Calculated properties

Q: What does HSE06, as a correction to r²SCAN+rVV10 give for the (001) surface of CuIn2AsTe2 [I-4m2]?
A: The ionization potential from the HSE06 hybrid functional is 5.02 eV and the E<sub>vac</sub> − E<sub>CBM</sub> (HSE06, most stable face) is 4.24 eV.